Calculated properties

formula	space group	theory	result
Ca₂Cu	Pnma, #62	r2SCAN	Cu 3d PDOS per atom integrated over occupied states 9.9; copper 3d band centre (filled states only, Fermi level at zero) -2.82 eV
Ti₄GaSnC₂	P6̄m2, #187	r2SCAN	Ti 3d PDOS per atom integrated over occupied states 2.8; titanium 3d band centre (filled states only, Fermi level at zero) -2.48 eV; Ga 4s PDOS per atom integrated over occupied states 1.3; gallium 4s band centre (filled states only, Fermi level at zero) -5.92 eV; Ga 4p PDOS per atom integrated over occupied states 2.3; gallium 4p band centre (filled states only, Fermi level at zero) -2.46 eV
TlYBeF₆	P2₁/m, #11	r2SCAN	Tl 6s PDOS per atom integrated over occupied states 1.8; mean energy of the filled thallium 6s states measured from the valence band edge -1.28 eV; Tl 6p PDOS per atom integrated over occupied states 0.3; mean energy of the filled thallium 6p states measured from the valence band edge -2.87 eV; Y 4d PDOS per atom integrated over occupied states 0.9; mean energy of the filled yttrium 4d states measured from the valence band edge -3.54 eV
La4IrPtI2	P2/m	r2SCAN+rVV10	La 5d PDOS per atom integrated over occupied states 2.1; lanthanum 5d band centre (filled states only, Fermi level at zero) -2.68 eV; La 4f PDOS per atom integrated over occupied states 0.2; lanthanum 4f band centre (filled states only, Fermi level at zero) -2.71 eV; Ir 5d PDOS per atom integrated over occupied states 7.9; iridium 5d band centre (filled states only, Fermi level at zero) -2.96 eV
YScPd₂	P4/mmm, #123	r2SCAN	Y 4d PDOS per atom integrated over occupied states 2.0; yttrium 4d band centre (filled states only, Fermi level at zero) -2.46 eV; Sc 3d PDOS per atom integrated over occupied states 1.7; scandium 3d band centre (filled states only, Fermi level at zero) -2.42 eV; Pd 4d PDOS per atom integrated over occupied states 9.3; palladium 4d band centre (filled states only, Fermi level at zero) -3.56 eV
Ti₃Au₂In₃	P6̄2m, #189	r2SCAN	In 5p PDOS per atom integrated over occupied states 2.4; indium 5p band centre (filled states only, Fermi level at zero) -3.35 eV
GaZrF₅	C2/c, #15	r2SCAN	F 2p PDOS per atom integrated over occupied states 5.5; mean energy of the filled fluorine 2p states measured from the valence band edge -4.46 eV
Bi₃MoO₇	C2, #5	r2SCAN+U	O 2p PDOS per atom integrated over occupied states 4.9; mean energy of the filled oxygen 2p states measured from the valence band edge -3.62 eV
Y₂Pt₄Ga₅	Fmmm, #69	r2SCAN	Ga 4p PDOS per atom integrated over occupied states 2.3; gallium 4p band centre (filled states only, Fermi level at zero) -4.07 eV
La2Cu2In3	C2/m	r2SCAN	La 5d PDOS per atom integrated over occupied states 2.2; lanthanum 5d band centre (filled states only, Fermi level at zero) -1.81 eV; La 4f PDOS per atom integrated over occupied states 0.1; lanthanum 4f band centre (filled states only, Fermi level at zero) -1.42 eV; Cu 3d PDOS per atom integrated over occupied states 9.7; copper 3d band centre (filled states only, Fermi level at zero) -3.19 eV
La₅Ge₆	Cmmm, #65	r2SCAN	La 5d PDOS per atom integrated over occupied states 2.2; lanthanum 5d band centre (filled states only, Fermi level at zero) -1.95 eV; La 4f PDOS per atom integrated over occupied states 0.1; lanthanum 4f band centre (filled states only, Fermi level at zero) -1.58 eV; Ge 4s PDOS per atom integrated over occupied states 1.3; germanium 4s band centre (filled states only, Fermi level at zero) -8.56 eV
CaNi₄In	F4̄3m, #216	r2SCAN	Ni 3d PDOS per atom integrated over occupied states 8.9; nickel 3d band centre (filled states only, Fermi level at zero) -1.65 eV; In 5s PDOS per atom integrated over occupied states 1.4; indium 5s band centre (filled states only, Fermi level at zero) -6.17 eV; In 5p PDOS per atom integrated over occupied states 2.5; indium 5p band centre (filled states only, Fermi level at zero) -3.32 eV
Zr2TiNi2Pd2As4	Pm	r2SCAN	Pd 4d PDOS per atom integrated over occupied states 9.2; palladium 4d band centre (filled states only, Fermi level at zero) -3.77 eV; As 4s PDOS per atom integrated over occupied states 1.6; arsenic 4s band centre (filled states only, Fermi level at zero) -12.12 eV; As 4p PDOS per atom integrated over occupied states 3.8; arsenic 4p band centre (filled states only, Fermi level at zero) -4.23 eV
Ba₂Pd₃InGa₄	P4̄m2, #115	r2SCAN	In 5p PDOS per atom integrated over occupied states 2.3; indium 5p band centre (filled states only, Fermi level at zero) -3.22 eV; Ga 4s PDOS per atom integrated over occupied states 1.3; gallium 4s band centre (filled states only, Fermi level at zero) -6.12 eV; Ga 4p PDOS per atom integrated over occupied states 2.2; gallium 4p band centre (filled states only, Fermi level at zero) -2.57 eV
C8H12N2NiO4S	Pmc21	r2SCAN+rVV10	N 2p PDOS per atom integrated over occupied states 4.1; mean energy of the filled nitrogen 2p states measured from the valence band edge -5.49 eV; H 1s PDOS per atom integrated over occupied states 0.6; mean energy of the filled hydrogen 1s states measured from the valence band edge -5.77 eV; Ni 3d PDOS per atom integrated over occupied states 8.3; mean energy of the filled nickel 3d states measured from the valence band edge -1.33 eV
CuAg₉	Pmmm, #47	r2SCAN	Cu 3d PDOS per atom integrated over occupied states 9.8; copper 3d band centre (filled states only, Fermi level at zero) -2.35 eV; Ag 4d PDOS per atom integrated over occupied states 9.9; silver 4d band centre (filled states only, Fermi level at zero) -4.81 eV
LaRhAs	P6₃/mmc, #194	r2SCAN	La 5d PDOS per atom integrated over occupied states 2.0; lanthanum 5d band centre (filled states only, Fermi level at zero) -2.52 eV; La 4f PDOS per atom integrated over occupied states 0.2; lanthanum 4f band centre (filled states only, Fermi level at zero) -1.58 eV; Rh 4d PDOS per atom integrated over occupied states 8.4; rhodium 4d band centre (filled states only, Fermi level at zero) -2.21 eV
SnVS2	R-3m	r2SCAN	Sn 5s PDOS per atom integrated over occupied states 1.7; tin 5s band centre (filled states only, Fermi level at zero) -6.52 eV; Sn 5p PDOS per atom integrated over occupied states 2.1; V 3d PDOS per atom integrated over occupied states 3.7; vanadium 3d band centre (filled states only, Fermi level at zero) -2.29 eV; S 3p PDOS per atom integrated over occupied states 4.6
La2Zn3In2	C2/m	r2SCAN	La 5d PDOS per atom integrated over occupied states 2.4; lanthanum 5d band centre (filled states only, Fermi level at zero) -1.76 eV; La 4f PDOS per atom integrated over occupied states 0.1; lanthanum 4f band centre (filled states only, Fermi level at zero) -1.16 eV; Zn 3d PDOS per atom integrated over occupied states 9.9; zinc 3d band centre (filled states only, Fermi level at zero) -7.28 eV
Lu6IrO12	R-3	r2SCAN	O 2p PDOS per atom integrated over occupied states 4.9; mean energy of the filled oxygen 2p states measured from the valence band edge -2.43 eV
FeSb₂F₈	P1̄, #2	r2SCAN+U+rVV10	Fe 3d PDOS per atom integrated over occupied states 6.1; mean energy of the filled iron 3d states measured from the valence band edge -3.22 eV; Sb 5s PDOS per atom integrated over occupied states 1.7; mean energy of the filled antimony 5s states measured from the valence band edge -6.74 eV; Sb 5p PDOS per atom integrated over occupied states 1.1; mean energy of the filled antimony 5p states measured from the valence band edge -5.77 eV
AgGeTeS	Cm, #8	r2SCAN+rVV10	Ag 4d PDOS per atom integrated over occupied states 9.8; silver 4d band centre (filled states only, Fermi level at zero) -3.55 eV; Ge 4s PDOS per atom integrated over occupied states 1.6; germanium 4s band centre (filled states only, Fermi level at zero) -8.61 eV; Ge 4p PDOS per atom integrated over occupied states 2.3; Te 5s PDOS per atom integrated over occupied states 1.8
La8Sn5Te	I-4	r2SCAN	La 5d PDOS per atom integrated over occupied states 2.1; lanthanum 5d band centre (filled states only, Fermi level at zero) -1.91 eV; La 4f PDOS per atom integrated over occupied states 0.1; lanthanum 4f band centre (filled states only, Fermi level at zero) -1.32 eV; Sn 5s PDOS per atom integrated over occupied states 1.4; tin 5s band centre (filled states only, Fermi level at zero) -6.97 eV
DyTi₂Ga₄	I4/mmm, #139	r2SCAN	Dy 5d PDOS per atom integrated over occupied states 2.3; dysprosium 5d band centre (filled states only, Fermi level at zero) -2.31 eV; Ti 3d PDOS per atom integrated over occupied states 2.9; titanium 3d band centre (filled states only, Fermi level at zero) -1.50 eV; Ga 4s PDOS per atom integrated over occupied states 1.1; gallium 4s band centre (filled states only, Fermi level at zero) -6.78 eV
Sc₄Ni₂PdIn	R3̄m, #166	r2SCAN	In 5s PDOS per atom integrated over occupied states 1.2; indium 5s band centre (filled states only, Fermi level at zero) -6.24 eV; In 5p PDOS per atom integrated over occupied states 2.9; indium 5p band centre (filled states only, Fermi level at zero) -2.39 eV
K₂Sn(SO₄)₂	R3̄m, #166	r2SCAN	S 3p PDOS per atom integrated over occupied states 1.2; mean energy of the filled sulfur 3p states measured from the valence band edge -6.60 eV; O 2p PDOS per atom integrated over occupied states 4.9; mean energy of the filled oxygen 2p states measured from the valence band edge -3.35 eV
CoRh₂Pd	R3m, #160	r2SCAN	Co 3d PDOS per atom integrated over occupied states 7.6; cobalt 3d band centre (filled states only, Fermi level at zero) -2.87 eV; Rh 4d PDOS per atom integrated over occupied states 8.2; rhodium 4d band centre (filled states only, Fermi level at zero) -2.81 eV; Pd 4d PDOS per atom integrated over occupied states 9.3; palladium 4d band centre (filled states only, Fermi level at zero) -2.92 eV
Ba₄Pd₃In	Pmm2, #25	r2SCAN	Ba 5p PDOS per atom integrated over occupied states 6.0; barium 5p band centre (filled states only, Fermi level at zero) -14.06 eV; Pd 4d PDOS per atom integrated over occupied states 9.6; palladium 4d band centre (filled states only, Fermi level at zero) -2.53 eV; In 5s PDOS per atom integrated over occupied states 1.6; indium 5s band centre (filled states only, Fermi level at zero) -5.32 eV
Cs3LaY2S6	C2/m	r2SCAN+rVV10	Cs 5p PDOS per atom integrated over occupied states 6.0; mean energy of the filled cesium 5p states measured from the valence band edge -7.82 eV; La 5d PDOS per atom integrated over occupied states 1.7; La 4f PDOS per atom integrated over occupied states 0.2; mean energy of the filled lanthanum 4f states measured from the valence band edge -0.70 eV; Y 4d PDOS per atom integrated over occupied states 1.7
K₂LiScBr₆	Fm3̄m, #225	r2SCAN+rVV10	K 3p PDOS per atom integrated over occupied states 6.0; mean energy of the filled potassium 3p states measured from the valence band edge -12.52 eV; Sc 3d PDOS per atom integrated over occupied states 1.6; Br 4p PDOS per atom integrated over occupied states 5.6; mean energy of the filled bromine 4p states measured from the valence band edge -1.54 eV
CaLaRh2	Fm-3m	r2SCAN	La 5d PDOS per atom integrated over occupied states 2.3; lanthanum 5d band centre (filled states only, Fermi level at zero) -2.41 eV; La 4f PDOS per atom integrated over occupied states 0.2; lanthanum 4f band centre (filled states only, Fermi level at zero) -1.76 eV; Rh 4d PDOS per atom integrated over occupied states 8.6; rhodium 4d band centre (filled states only, Fermi level at zero) -2.00 eV
AgCdInSe₃	Cm, #8	r2SCAN+rVV10	Ag 4d PDOS per atom integrated over occupied states 9.8; mean energy of the filled silver 4d states measured from the valence band edge -3.31 eV; Cd 4d PDOS per atom integrated over occupied states 10; mean energy of the filled cadmium 4d states measured from the valence band edge -8.57 eV; In 5s PDOS per atom integrated over occupied states 1.0; mean energy of the filled indium 5s states measured from the valence band edge -6.63 eV